Computed values

Formula	Space group	Method	Modulus of rigidity [GPa]	Young's modulus [GPa]
Ga3Ba2Ge	Fmmm, no. 69	r2SCAN	38	89